Computed values

intermetallic Ti4GaSn in No. 187, substitutional aluminum on the gallium site, 1 out of 6; DFT (PBEsol); density of states within about 0.4 eV of the Fermi level 1.007 states/eV per atom
intermetallic ScZrRuFe (110) in No. 216, 4.5 Å thick; PBEsol+SOC; density of states within about 0.2 eV of the Fermi level 1.577 states/eV per atom; largest spin moment on one atom 1.888 μB; largest orbital moment on one atom, in size 0.097 μB
intermetallic Ca2AgAl7 in No. 99, substitutional lithium on the silver site, 1 out of 4; r2SCAN meta-GGA; density of states within about 0.4 eV of the Fermi level 0.232 states/eV per atom
magnesium cadmium mercury sulfide (MgCdHg6S8) in No. 111; HSE06 hybrid DFT; calculated widest gap near the Fermi level 1.059 eV; calculated gap between filled and empty levels 1.059 eV
rhodium nickel germanide (Rh2NiGe) in No. 225; r2SCAN meta-GGA; formation energy -0.32 eV/atom
indium gallium aluminum selenide (In4Ga3AlSe8) in No. 111; r2SCAN meta-GGA; lattice constant a 8.240 Å; lattice constant c 6.082 Å
α-PbO2 in Pbcn, (010) surface, 11.9 Å film; HSE12s; calculated band gap 1.28 eV; vs expt.: bulk PbO2 (β, P42/mnm): optical gap = 1.7 eV
copper, substitutional manganese dopant, 12.5% Mn doping; r2SCAN+rVV10; density of states within about 0.4 eV of the Fermi level 0.330 states/eV per atom; spin polarisation near the Fermi level -12.92 %; net spin moment of the cell 4.171 μB; largest spin moment on one atom 3.955 μB